First-principles data

Calculations on a (010) slab of Ga5As4Sb (Imm2) (10.2 Å thick film) with HSE06@PBE yield an electron affinity (EA) of 4.01 eV. With DFT (PBEsol), we obtain for a neutral Pt vacancy in FeCo2PtNi4 (P-4m2) (32-atom cell, chemical potentials of the pure elements) a ΔEf of 2.18 eV. Calculations on a neutral C vacancy (site 4 of 4) in ZrTa2C3 (Pmmm) (24-atom cell, from the pure elements) with PET-OMAD-S (machine-learned potential) yield a ΔEf of 0.71 eV. With DFT (PBEsol), we obtain for substitutional Zn in β-cobalt (sublattice concentration 1/27) a density of states N(E) averaged over approximately EF ± 0.4 eV of 1.095 states/eV per atom, a spin polarization P close to the Fermi level of -60.55 %, a total spin moment ms of the cell of 41.41 μB and a maximum atom-resolved spin moment of 1.638 μB. With DFT (PBE), we obtain for Cr incorporated on the Fe sublattice in Fe2Ni (I4/mmm) (25% Cr doping, -2% biaxial strain in the (001) plane) (remark: doubtful) a density of states N(E) averaged over approximately EF ± 0.4 eV of 1.032 states/eV per atom, a spin polarization P close to the Fermi level of -34.20 %, a total spin moment ms of the cell of 5.284 μB and a maximum atom-resolved spin moment of 2.314 μB. Calculations on Cl substituting for Se (site 2 of 3) in W2SSe3 (P3m1) (1 in 12) with DFT-LDA (remark: doubtful) yield a total spin moment ms of the cell of 0.115 μB and a maximum atom-resolved spin moment of 0.016 μB. Calculations on the (11-20) surface of InAlO3 (R3m) (11.5 Å film) with DFT (PBE) yield an E_vac − E_VBM of 6.38 eV. Calculations on a (11-20) slab of Cr3TaCN3 (P3m1) (6.9 Å thick film) with MACE-MPA-0 (machine-learned potential) yield a surface energy of 1.72 J/m^2.